Simulation summary

| formula | system | method | remark | barrier height referenced to the adsorbed state [eV] |
|---|---|---|---|---|
| α-cristobalite SiO2(101) with single silanols (one OH per surface Si) at 4.9 per nm² | reaction O-AlEt2* + O3 → O-AlEt(CH2CH2-OOOH)* (oxidant's insertion; following O-H* + AlEt3 → O-AlEt2* + C2H6; the grafted Al is bonded to one O and one OH of the surface), 1.63 nm² cell | rev-vdW-DF2//r2SCAN+rVV10 | not checked against measurements; a higher saddle may lie on the way; a lower path may exist; a spin crossing wasn't calculated; a structure isn't fully relaxed; an electron probably moves on adsorption; its electronic state is in doubt; one determinant describes ozone poorly; the surface has already gained unpaired spins | 0.68 |